Computed values

When Al6NiCo3Ti2 (I4mm) (at 3 GPa) is calculated with HISS, the density of states within about 0.4 eV of the Fermi level is 0.274 states/eV per atom.